DFT results

Crystal	Space group	Theory	Calculated E$_{gap}$ [eV]
CoCd$_3$S$_4$	Amm2, #38	hybrid DFT (HSE06)	2.25